First-principles data

According to DFT-LDA, FeRuZnGe (space group I4/mmm) (remark: doubtful: it includes the strain energy of another functional's geometry) has an enthalpy of mixing ΔH_mix from the P4/mmm end members Ru2ZnGe and Fe2ZnGe of 27.21 meV atom⁻¹.